| formula | symmetry | case | theory | remark | result |
|---|---|---|---|---|---|
| CeOTe | P3m1 | +1.6% biaxial strain in the (11-20) plane, other dimensions held | PET-OMat-S (machine-learned potential) | - | energy relative to the unstrained cell 2.424 meV/atom; mean in-plane stress, positive in tension 0.854 GPa |
| WSTe | P-6m2, No. 187 | +3.6% axial strain in the [11-20] direction | MACE-MPA-0+D3(BJ) (machine-learned potential) | - | energy relative to the unstrained cell 11.26 meV/atom; uniaxial stress, positive in tension 4.648 GPa |
| NaCo5O3F5 | Cm, No. 8 | +1.5% axial strain in the [010] direction | SevenNet-0 (machine-learned potential) | not the ground state | energy relative to the unstrained cell 0.553 meV/atom; uniaxial stress, positive in tension 0.982 GPa |
| In5GaSe5S | P3m1, No. 156 | +1.5% axial strain in the [1-100] direction | SevenNet-l3i5+D3(BJ) (machine-learned potential) | - | energy relative to the unstrained cell 0.945 meV/atom; uniaxial stress, positive in tension 0.725 GPa |
| C36 TiCo2 | - | +2% axial strain in the [0001] direction | MEAM (force field) | - | energy relative to the unstrained cell 3.518 meV/atom; uniaxial stress, positive in tension 4.639 GPa |
| CaMg2Sb2 | P-3m1 | +1.2% biaxial strain in the (10-10) plane | LDA | - | energy relative to the unstrained cell 2.139 meV/atom; mean in-plane stress, positive in tension 1.038 GPa |
| Sb2STe2 | R3m | +2.25% biaxial strain in the (0001) plane | PBE+D3(BJ) | - | energy relative to the unstrained cell 6.843 meV/atom; mean in-plane stress, positive in tension 1.670 GPa |
| GaAlP2 | Pmn21, No. 31 | biaxial ε∥ = -3%, (001) plane | PET-OMAD-S+D3(BJ) (machine-learned potential) | - | energy relative to the unstrained cell 14.15 meV/atom; mean in-plane stress, positive in tension -3.957 GPa |